compound & symmetry & system & theory & remark & γ$_{surf}$ [J m-2] \\
\hline
Pd$_{2}$Au$_{3}$Sn$_{2}$ & C2/m, no. 12 & (100) slab, 9.2 Å film & LDA & doubtful: it includes the strain energy of another functional's geometry & 1.4 \\